Calculated properties

According to transition-state theory on optB88-vdW//r2SCAN+rVV10, dicarbonyl(cyclopentadienyl)(ethyl)ruthenium adsorbed on a full inhibitor layer of acetic acid (bound by AcOH → C2H3O2* + ½ H2; 5.6 per nm²), less one molecule per cell, on clean TiN (100) facet (cell footprint 1.78 nm²) (remark: not checked against measurements; with estimated vibrations) has an Arrhenius activation energy for molecular desorption (250 °C) of 1.25 eV, a common logarithm of k_des in s⁻¹ for the molecularly adsorbed species leaving intact at 150 °C of 3.1, a common logarithm of k_des in s⁻¹ for the molecularly adsorbed species leaving intact at 250 °C of 5.9 and a common logarithm of k_des in s⁻¹ for the molecularly adsorbed species leaving intact at 350 °C of 7.8.

According to transition-state theory on HSE06-D3(BJ)//r2SCAN+rVV10, tricarbonyl(trimethylenemethane)ruthenium adsorbed on a full inhibitor layer of aniline (bound by aniline + OH* → C6H6N* + H2O; 3.3 per nm²) on hydroxylated hexagonal La2O3(0001) slab with a surface OH concentration of 10.0 nm⁻² (cell footprint 1.20 nm²) (remark: not checked against measurements; the slab has a lower form; the surface has many forms, and lower ones may exist; with estimated vibrations) has an Arrhenius activation energy for molecular desorption (250 °C) of 0.62 eV, a common logarithm of k_des in s⁻¹ for the molecularly adsorbed species leaving intact at 150 °C of 10.1, a common logarithm of k_des in s⁻¹ for the molecularly adsorbed species leaving intact at 250 °C of 11.6 and a common logarithm of k_des in s⁻¹ for the molecularly adsorbed species leaving intact at 350 °C of 12.5.

At the transition-state theory on r2SCAN+rVV10 level, tris(cyclopentadienyl)lanthanum adsorbed on a full inhibitor layer of butanethiol (bound by BuSH → C4H9S* + ½ H2; 6.1 per nm²) on W(110) (clean surface) (cell footprint 1.48 nm²) (remark: not checked against measurements; with estimated vibrations) shows an Arrhenius activation energy for molecular desorption (250 °C) of 0.51 eV, a log10 of the pre-exponential factor for molecular desorption in s⁻¹ at 250 °C of 17.6, a common logarithm of k_des in s⁻¹ for the molecularly adsorbed species leaving intact at 150 °C of 11.5 and a common logarithm of k_des in s⁻¹ for the molecularly adsorbed species leaving intact at 250 °C of 12.7.

According to transition-state theory on optB88-vdW//r2SCAN+rVV10, HfCl4 adsorbed on a full inhibitor layer of butylphosphonic acid (bound by BuPO3H2 → PC4H10O3* + ½ H2; 5.2 per nm²), less one molecule per cell, on bare cubic TaN(100), distorted (1.54 nm² cell) (remark: not checked against measurements; its electronic state is in doubt; the adsorbed precursor has a lower state, perhaps behind a barrier; the ideal slab's distortion is peculiar to this cell; the reference layer relaxed to a lower form; with estimated vibrations) has an Arrhenius activation energy for molecular desorption (250 °C) of 0.63 eV, a common logarithm of k_des in s⁻¹ for the molecularly adsorbed species leaving intact at 150 °C of 9.0, a common logarithm of k_des in s⁻¹ for the molecularly adsorbed species leaving intact at 250 °C of 10.4 and a common logarithm of k_des in s⁻¹ for the molecularly adsorbed species leaving intact at 350 °C of 11.4.

According to transition-state theory on optB88-vdW//r2SCAN+rVV10, H2O adsorbed on a full inhibitor layer of aniline (bound by aniline → C6H6N* + H*; 4.5 per nm²) on bare (001) face of TiSi2 in the C54 structure (Strukturbericht notation) (cell footprint 1.57 nm²) (remark: r2SCAN+rVV10 missed its lab check on layers' densities and losses; the slab has a lower form) has an Arrhenius activation energy for molecular desorption (250 °C) of 0.70 eV, a common logarithm of k_des in s⁻¹ for the molecularly adsorbed species leaving intact at 150 °C of 7.9, a common logarithm of k_des in s⁻¹ for the molecularly adsorbed species leaving intact at 250 °C of 9.6, a common logarithm of k_des in s⁻¹ for the molecularly adsorbed species leaving intact at 350 °C of 10.6 and a common logarithm of k_des in s⁻¹ for the molecularly adsorbed species leaving intact at 450 °C of 11.4.

At the transition-state theory on r2SCAN+rVV10 level, bis(ethylcyclopentadienyl)ruthenium adsorbed on a full inhibitor layer of thiophene (bound by thiophene → C4H3S* + ½ H2; 4.7 per nm²), less one molecule per cell, on Cu(111) (clean surface) (cell footprint 1.48 nm²) (remark: not checked against measurements; with estimated vibrations) shows an Arrhenius activation energy for molecular desorption (250 °C) of 0.84 eV, a log10 of the pre-exponential factor for molecular desorption in s⁻¹ at 250 °C of 18.2, a common logarithm of k_des in s⁻¹ for the molecularly adsorbed species leaving intact at 150 °C of 8.2, a common logarithm of k_des in s⁻¹ for the molecularly adsorbed species leaving intact at 250 °C of 10.2 and a common logarithm of k_des in s⁻¹ for the molecularly adsorbed species leaving intact at 350 °C of 11.4.

According to transition-state theory on rev-vdW-DF2//r2SCAN+rVV10, MoCl5 adsorbed on a full inhibitor layer of butyltrihydroxysilane (bound by Si(nBu)(OH)3 → SiC4H11O3* + ½ H2; 5.2 per nm²) on Mo(110) (clean surface) (cell footprint 1.54 nm²) (remark: not checked against measurements; each molecule is taken to wait as the bound ion; the adsorbed precursor is ionized, so this holds only at about one per cell; the reference layer relaxed to a lower form; with estimated vibrations) has an Arrhenius activation energy for molecular desorption (400 °C) of 1.24 eV, a common logarithm of k_des in s⁻¹ for the molecularly adsorbed species leaving intact at 250 °C of 4.8, a common logarithm of k_des in s⁻¹ for the molecularly adsorbed species leaving intact at 400 °C of 7.5 and a common logarithm of k_des in s⁻¹ for the molecularly adsorbed species leaving intact at 550 °C of 9.2.

At the transition-state theory on optB88-vdW//r2SCAN+rVV10 level, tetrakis(dimethylamido)hafnium adsorbed on a full inhibitor layer of benzotriazole (bound by benzotriazole + OH* → C6H4N3* + H2O; 4.2 per nm²) on amorphous HfO2 with 6.7 OH per nm² (1.19 nm² cell) (remark: not checked against measurements; one patch of a glass that a learned potential made; with estimated vibrations) shows an Arrhenius activation energy for molecular desorption (250 °C) of 0.97 eV, a common logarithm of k_des in s⁻¹ for the molecularly adsorbed species leaving intact at 150 °C of 7.5, a common logarithm of k_des in s⁻¹ for the molecularly adsorbed species leaving intact at 250 °C of 9.7 and a common logarithm of k_des in s⁻¹ for the molecularly adsorbed species leaving intact at 350 °C of 11.2.

At the transition-state theory on optB88-vdW//r2SCAN+rVV10 level, tricarbonyl(2,3-dimethylbutadiene)ruthenium adsorbed on amorphous Si2N2O with 1.7 NH2, 3.4 OH and 3.4 NH per nm² (1.18 nm² cell) (remark: not checked against measurements; one patch of a glass that a learned potential made; the slab has a lower form) shows an Arrhenius activation energy for molecular desorption (250 °C) of 0.87 eV, a common logarithm of k_des in s⁻¹ for the molecularly adsorbed species leaving intact at 150 °C of 8.2, a common logarithm of k_des in s⁻¹ for the molecularly adsorbed species leaving intact at 250 °C of 10.3, a common logarithm of k_des in s⁻¹ for the molecularly adsorbed species leaving intact at 350 °C of 11.6 and a common logarithm of k_des in s⁻¹ for the molecularly adsorbed species leaving intact at 450 °C of 12.5.

At the transition-state theory on r2SCAN+rVV10 level, tris(tert-butoxy)(hydroxy)silane adsorbed on a full inhibitor layer of aniline (bound by aniline → C6H6N* + ½ H2; 1.9 per nm²) on Ru(0001) (clean surface) (cell footprint 1.57 nm²) (remark: not checked against measurements; with estimated vibrations) shows an Arrhenius activation energy for molecular desorption (250 °C) of 1.46 eV, a log10 of the pre-exponential factor for molecular desorption in s⁻¹ at 250 °C of 19.7, a common logarithm of k_des in s⁻¹ for the molecularly adsorbed species leaving intact at 150 °C of 2.3, a common logarithm of k_des in s⁻¹ for the molecularly adsorbed species leaving intact at 250 °C of 5.6 and a common logarithm of k_des in s⁻¹ for the molecularly adsorbed species leaving intact at 350 °C of 7.9.

According to transition-state theory on r2SCAN+rVV10, MoCl5 adsorbed on Si0.5Ge0.5(100)-(2×1), with one H on each dimer atom (1.22 nm² cell) (remark: not checked against measurements; one random arrangement of the alloy) has an Arrhenius activation energy for molecular desorption (250 °C) of 0.73 eV, a log10 of the pre-exponential factor for molecular desorption in s⁻¹ at 250 °C of 16.6, a common logarithm of k_des in s⁻¹ for the molecularly adsorbed species leaving intact at 150 °C of 7.9, a common logarithm of k_des in s⁻¹ for the molecularly adsorbed species leaving intact at 250 °C of 9.6, a common logarithm of k_des in s⁻¹ for the molecularly adsorbed species leaving intact at 350 °C of 10.7 and a common logarithm of k_des in s⁻¹ for the molecularly adsorbed species leaving intact at 450 °C of 11.5.

According to transition-state theory on r2SCAN+rVV10, MoO2Cl2 adsorbed on a full inhibitor layer of butanethiol (bound by BuSH → C4H9S* + ½ H2; 5.7 per nm²) on Ir(111) (clean surface) (cell footprint 1.59 nm²) (remark: not checked against measurements; with estimated vibrations) has an Arrhenius activation energy for molecular desorption (400 °C) of 0.50 eV, a log10 of the pre-exponential factor for molecular desorption in s⁻¹ at 400 °C of 16.4, a common logarithm of k_des in s⁻¹ for the molecularly adsorbed species leaving intact at 250 °C of 11.6 and a common logarithm of k_des in s⁻¹ for the molecularly adsorbed species leaving intact at 400 °C of 12.7.

At the transition-state theory on HSE06-D3(BJ)//r2SCAN+rVV10 level, bis(acetylacetonato)dioxomolybdenum adsorbed on Cu2O(100) model of the Cu native oxide, with 5.6 bridging OH sites per nm² (cell footprint 1.43 nm²) (remark: not checked against measurements; crowded by its periodic images; its electronic state is in doubt) shows an Arrhenius activation energy for molecular desorption (250 °C) of 1.25 eV, a common logarithm of k_des in s⁻¹ for the molecularly adsorbed species leaving intact at 150 °C of 5.8, a common logarithm of k_des in s⁻¹ for the molecularly adsorbed species leaving intact at 250 °C of 8.6, a common logarithm of k_des in s⁻¹ for the molecularly adsorbed species leaving intact at 350 °C of 10.6 and a common logarithm of k_des in s⁻¹ for the molecularly adsorbed species leaving intact at 450 °C of 11.9.

At the transition-state theory on rev-vdW-DF2//r2SCAN+rVV10 level, tris(cyclopentadienyl)lanthanum adsorbed on a full inhibitor layer of (dimethylamino)trimethylsilane (bound by SiMe3(NMe2) + H* → SiC3H9* + C2H7N; 2.8 per nm²), less one molecule per cell, on amorphous SiO2 with 4.1 OH per nm² (1.45 nm² cell) (remark: not checked against measurements; one patch of a glass that a learned potential made; the slab has a lower form; with estimated vibrations) shows an Arrhenius activation energy for molecular desorption (250 °C) of 0.72 eV, a common logarithm of k_des in s⁻¹ for the molecularly adsorbed species leaving intact at 150 °C of 8.9, a common logarithm of k_des in s⁻¹ for the molecularly adsorbed species leaving intact at 250 °C of 10.6 and a common logarithm of k_des in s⁻¹ for the molecularly adsorbed species leaving intact at 350 °C of 11.7.

At the transition-state theory on optB88-vdW//r2SCAN+rVV10 level, TiCl4 adsorbed on a full inhibitor layer of acetylacetone (enol) (bound by Hacac + OH* → C5H7O2* + H2O; 2.0 per nm²), less one molecule per cell, on a-TiO2 with an OH site density of 4.1 sites/nm² (cell footprint 1.46 nm²) (remark: not checked against measurements; a better pose may have been missed; one patch of a glass that a learned potential made; with estimated vibrations) shows an Arrhenius activation energy for molecular desorption (250 °C) of 0.98 eV, a common logarithm of k_des in s⁻¹ for the molecularly adsorbed species leaving intact at 150 °C of 5.6, a common logarithm of k_des in s⁻¹ for the molecularly adsorbed species leaving intact at 250 °C of 7.9 and a common logarithm of k_des in s⁻¹ for the molecularly adsorbed species leaving intact at 350 °C of 9.4.

According to transition-state theory on r2SCAN+rVV10, 3-hexyne adsorbed on native-oxide model for ruthenium consisting of a disordered RuO2 layer on Ru(0001) with 3.8 OH per square nanometre (cell footprint 1.57 nm²) (remark: not checked against measurements; one patch of a glass that a learned potential made) has an Arrhenius activation energy for molecular desorption (250 °C) of 1.31 eV, a log10 of the pre-exponential factor for molecular desorption in s⁻¹ at 250 °C of 19.0, a common logarithm of k_des in s⁻¹ for the molecularly adsorbed species leaving intact at 150 °C of 3.3, a common logarithm of k_des in s⁻¹ for the molecularly adsorbed species leaving intact at 250 °C of 6.4, a common logarithm of k_des in s⁻¹ for the molecularly adsorbed species leaving intact at 350 °C of 8.4 and a common logarithm of k_des in s⁻¹ for the molecularly adsorbed species leaving intact at 450 °C of 9.8.

At the transition-state theory on ωB97M-V//r2SCAN+rVV10 level, WOCl4 adsorbed on a full inhibitor layer of (dimethylamino)trimethylsilane (bound by SiMe3(NMe2) + H* → SiC3H9* + C2H7N; 2.7 per nm²), less one molecule per cell, on a-Al2O3 with an OH site density of 7.2 sites/nm² (cell footprint 1.11 nm²) (remark: not checked against measurements; one patch of a glass that a learned potential made; the adsorbed precursor has a lower state, perhaps behind a barrier; the slab has a lower form; with estimated vibrations) shows an Arrhenius activation energy for molecular desorption (400 °C) of 1.43 eV, a common logarithm of k_des in s⁻¹ for the molecularly adsorbed species leaving intact at 250 °C of 3.9, a common logarithm of k_des in s⁻¹ for the molecularly adsorbed species leaving intact at 400 °C of 7.0 and a common logarithm of k_des in s⁻¹ for the molecularly adsorbed species leaving intact at 550 °C of 8.9.

At the transition-state theory on HSE06-D3(BJ)//r2SCAN+rVV10 level, H2 adsorbed on wurtzite CoO(0001) with 5.7 bridging OH per nm² (a model of cobalt's native oxide), carrying the product of RuCp2 → C10H9Ru* + H* (by C-H scission, and then H2O leaves to the gas, taking the surface's OH with it) (1.40 nm² cell) (remark: not checked against measurements; the precursor's own reaction is doubtful) shows an Arrhenius activation energy for molecular desorption (250 °C) of 0.04 eV, a common logarithm of k_des in s⁻¹ for the molecularly adsorbed species leaving intact at 150 °C of 12.6, a common logarithm of k_des in s⁻¹ for the molecularly adsorbed species leaving intact at 250 °C of 12.7, a common logarithm of k_des in s⁻¹ for the molecularly adsorbed species leaving intact at 350 °C of 12.8 and a common logarithm of k_des in s⁻¹ for the molecularly adsorbed species leaving intact at 450 °C of 12.8.

At the transition-state theory on ωB97M-V//r2SCAN+rVV10 level, H2 adsorbed on AlN(0001), with NH2 on three in four of the top Al atoms and NH3 on the rest, carrying the product of RuCpEt(CO)2 → Ru(C5H5)Et(CO)* + CO (1.00 nm² cell) (remark: not checked against measurements; the polar slab has an unscreened field; the precursor's own reaction is doubtful) shows an Arrhenius activation energy for molecular desorption (250 °C) of 0.01 eV, a common logarithm of k_des in s⁻¹ for the molecularly adsorbed species leaving intact at 150 °C of 12.2, a common logarithm of k_des in s⁻¹ for the molecularly adsorbed species leaving intact at 250 °C of 12.2, a common logarithm of k_des in s⁻¹ for the molecularly adsorbed species leaving intact at 350 °C of 12.2 and a common logarithm of k_des in s⁻¹ for the molecularly adsorbed species leaving intact at 450 °C of 12.2.

According to transition-state theory on r2SCAN+rVV10, tricarbonyl(trimethylenemethane)ruthenium adsorbed on a full inhibitor layer of phenol (bound by phenol → C6H5O* + H*; 1.7 per nm²) on amorphous Si3N4, surface groups: 4.3 NH2/nm² + 4.3 NH/nm² (cell footprint 1.16 nm²) (remark: not checked against measurements; one patch of a glass that a learned potential made; the slab has a lower form; with estimated vibrations) has an Arrhenius activation energy for molecular desorption (250 °C) of 0.65 eV, a log10 of the pre-exponential factor for molecular desorption in s⁻¹ at 250 °C of 17.6, a common logarithm of k_des in s⁻¹ for the molecularly adsorbed species leaving intact at 150 °C of 9.8, a common logarithm of k_des in s⁻¹ for the molecularly adsorbed species leaving intact at 250 °C of 11.3 and a common logarithm of k_des in s⁻¹ for the molecularly adsorbed species leaving intact at 350 °C of 12.3.

At the transition-state theory on ωB97M-V//r2SCAN+rVV10 level, bis(cyclopentadienyl)ruthenium adsorbed on OH-terminated 4H-SiC(0001) (one OH per surface Si atom) (cell footprint 0.98 nm²) (remark: not checked against measurements; on the hexagonally stacked one of this polytype's two terraces) shows an Arrhenius activation energy for molecular desorption (250 °C) of 0.51 eV, a common logarithm of k_des in s⁻¹ for the molecularly adsorbed species leaving intact at 150 °C of 10.1, a common logarithm of k_des in s⁻¹ for the molecularly adsorbed species leaving intact at 250 °C of 11.3, a common logarithm of k_des in s⁻¹ for the molecularly adsorbed species leaving intact at 350 °C of 12.1 and a common logarithm of k_des in s⁻¹ for the molecularly adsorbed species leaving intact at 450 °C of 12.7.

According to transition-state theory on r2SCAN+rVV10, tetrakis(dimethylamido)hafnium adsorbed on a full inhibitor layer of (dimethylamino)trimethylsilane (bound by SiMe3(NMe2) + H* → SiC3H9* + C2H7N; 3.4 per nm²), less one molecule per cell, on Si(100)-2×1 fully covered by H–Si–Si–OH dimers with the same orientation along the row (cell footprint 1.18 nm²) (remark: not checked against measurements; with estimated vibrations) has an Arrhenius activation energy for molecular desorption (250 °C) of 0.72 eV, a log10 of the pre-exponential factor for molecular desorption in s⁻¹ at 250 °C of 19.1, a common logarithm of k_des in s⁻¹ for the molecularly adsorbed species leaving intact at 150 °C of 10.5 and a common logarithm of k_des in s⁻¹ for the molecularly adsorbed species leaving intact at 250 °C of 12.2.

According to transition-state theory on r2SCAN+rVV10, bis(ethylbenzene)molybdenum adsorbed on Co(0001) (clean surface) (cell footprint 1.47 nm²) (remark: a structure isn't fully relaxed; the adsorbed molecule has a nearly broken bond) has an Arrhenius activation energy for molecular desorption (250 °C) of 2.01 eV, a log10 of the pre-exponential factor for molecular desorption in s⁻¹ at 250 °C of 17.4, a common logarithm of k_des in s⁻¹ for the molecularly adsorbed species leaving intact at 150 °C of -6.5, a common logarithm of k_des in s⁻¹ for the molecularly adsorbed species leaving intact at 250 °C of -1.9, a common logarithm of k_des in s⁻¹ for the molecularly adsorbed species leaving intact at 350 °C of 1.2 and a common logarithm of k_des in s⁻¹ for the molecularly adsorbed species leaving intact at 450 °C of 3.4.